diamond cubic Si (Fd-3m) was studied in rev-vdW-DF2, where its shortest Si-Si interatomic distance equals 2.363 Å.